Formula	Symmetry	Case	Theory	Remark	Result	experimental value
Sn₃Ge₂SiN₈	Pm	substitutional C on the N site (CN) (site 8 of 8), C doping level: 12.5%	DFT-PBEsol	-	unit-cell edge length a 8.313 Å; lattice parameter b 3.233 Å; unit cell dimension c 8.468 Å; mean nearest-neighbor distance d_NN of the dopant site 1.837 Å; atomic volume change ΔΩ/Ω_0 1.823 %	-
Hg₂Zn₄Se₃Te₃	P3m1	substitutional Bi on the Te site (BiTe) (site 2 of 3), 1/9 substitution	PET-MAD-S 1.6 (machine-learned potential)	-	substitutional energy 1.72 eV	-
montroydite (HgO)	Pnma	P substituting for O, 1 in 16	rVV10	-	substitutional energy 2.05 eV	-
L10 iron platinum(101) surface	P4/mmm	8.7 Å thick	DFT-PBE	-	density of states within about 0.2 eV of the Fermi energy 0.901 states/eV per atom; spin polarization near the Fermi level -55.04 %; largest single-site spin moment (m_max) 2.950 μ_B	-
Zn₃S₂Se(100) surface	Imm2	7.7 Å thick	PBE0@PBE	-	E_vac − E_CBM 2.91 eV	-
InGa3O6	Cm	N substituting for O (site 1 of 6), 16.7% N	mBJ	-	computed largest spacing between adjacent energy levels near the Fermi level 3.511 eV; computed E_gap (HOMO-LUMO) 3.511 eV	(In0.25Ga0.75)2O3 (alloy): band gap 4.55 eV (film)
Cd₂ZnTe₃(100) surface	I4̄m2	6.7 Å thick	PET-OMat-S (machine-learned potential)	-	γ_surf 0.22 J/m²	-
In₄As₃Sb	R3m	substitutional Cd on the In site (CdIn) (site 1 of 4), Cd doping level: 6.25%	DFT-PBEsol	-	unit-cell edge length a 4.357 Å; unit cell dimension c 43.30 Å; average bond length at the dopant site (4 nearest neighbors) 2.706 Å; atomic volume change ΔΩ/Ω_0 -0.506 %	-
Zn2SeO	Cmmm	-	DFT-PBE	-	G_H 26.10 GPa; polycrystalline Young's modulus (Hill) 70.10 GPa; ω_max(Γ) of the simulation cell 469.6 1/cm; ΔH_mix relative to ZnO (P42/mnm) and ZnSe (P42/mnm) 76.65 meV atom⁻¹; Poisson's ratio (Hill) 0.343; longitudinal acoustic velocity (polycrystalline average) 4.595 km/s	-
zinc-blende ZnO(110) surface	-	8.2 Å thick	DFT-PBE	-	computed energy band gap 1.24 eV	bulk ZnO (zinc blende, F-43m): band gap 3.27 eV
MnZnTe₂	R3m	-	HSEsol	not the ground state	largest single-site spin moment (m_max) 4.468 μ_B	-
PtNiAl₃(112̄0) surface	P3m1	4.1 Å thick	DFT-PBE	-	work function 4.71 eV	-
YSc₂Al₂N₅	C2/m	-	PET-MAD-S 1.6+D3(BJ) (machine-learned potential)	-	mean atomic volume 10.7 A^3/atom	-
yttrium platinum bismuthide	F4̄3m	substitutional Sb on the Bi site (SbBi), 1/8 substitution	DFT-PBEsol	doubtful: it includes the strain energy of another functional's geometry	substitutional energy -0.49 eV	-
PdNiGeSi(010) surface	Pmc2₁	18.2 Å thick	DFT-PBE	-	density of states within about 0.2 eV of the Fermi energy 0.389 states/eV per atom	-
TaSiC₂	P3m1	substitutional vanadium on the Ta site (site 1 of 3), V doping level: 11.1%	PW91	-	density of states within about 0.4 eV of the Fermi energy 0.303 states/eV per atom	-
B2 MgLa	Pm-3m	-	DFT-PBE	-	density of states within about 0.2 eV of the Fermi energy 1.078 states/eV per atom; average v_F 3.456 10⁵ m/s	-
YTaBr₈	P2	-	DFT (LDA)	doubtful	harmonic mean of the directional hole effective masses 1.116 m₀	-
In2Ga2Te2SeS	-	sheet	DFT-PBE	-	mean in-plane stiffness (2D Young's modulus) 49.51 N/m; ΔE_mix vs. isostructural 2D In₄Te₂SeS and 2D Ga₄Te₂SeS 8.210 meV atom⁻¹	-
SnSi₅Ge₆	P3m1	substitutional Ga on the Si site (GaSi) (site 3 of 5), 1/15 substitution	DFT-PBE	-	unit-cell edge length a 4.031 Å; unit cell dimension c 19.89 Å; average bond length at the dopant site (4 nearest neighbors) 2.471 Å; atomic volume change ΔΩ/Ω_0 0.224 %	-
CdI2-type platinum dioxide	-	2D form, thickness 1 layer	DFT-PBEsol	-	VBM depth below vacuum 6.97 eV	-
Y₆GaC₂Pb	P4/mmm	-	PET-OMAD-S (machine-learned potential)	-	formation energy per atom -0.60 eV atom⁻¹	-
Ni₂MgSn(110) surface	Fm3̄m	12.9 Å thick	DFT-PBE	doubtful: it includes the strain energy of another functional's geometry	γ_surf 0.92 J/m²	-
Hf4C3N	Pm-3m	-	DFT-r2SCAN	-	density of states within about 0.4 eV of the Fermi energy 0.158 states/eV per atom; ω_max(Γ) of the simulation cell 598.4 1/cm; ΔH_mix relative to HfC (Fm3̄m) and HfN (Fm3̄m) -66.22 meV atom⁻¹	-